DFT results

r²SCAN+rVV10 gives a shorted capacitor of wurtzite Al0.86Sc0.14N (0001) between N-ended TaN(111) electrodes (8 cation planes thick, ordered alloy with zigzag chains of the rarer cation, rock-salt TaN strained to fit the film, abrupt single-domain model, at the interface that the polarization points away from) (remark: not checked against measurements; an electrode reconstructed) an areal density of contacts from the film's Sc to the electrode's Ta of 3.3 per nm², a shortest length of contacts from the film's Sc to the electrode's Ta of 3.36 Å and a mean length of contacts from the film's Sc to the electrode's Ta of 3.65 Å.